First-principles data

monoclinic HfO2 in #14, Ti interstitial (Ti_{i}), μ_tot(q = +1) = 1 μB, μ_tot(q = 0) = 0 μB by DFT-r2SCAN (remark: the spin is unsure; the host also self-traps holes; such energies were too low in their lab check) → vertical emission energy for radiative capture of a hole by the defect in charge state 0 3.33 eV